First-principles data

MoZrCN (P3m1, trigonal), +1.12% shear deformation between [11-20] and [1-100]; DFT (PBE); density of states within about 0.2 eV of the Fermi level 0.735 states/eV per atom; mean Fermi velocity 3.060 10⁵ m/s; energy relative to the unstrained cell 0.649 meV/atom; shear stress 1.620 GPa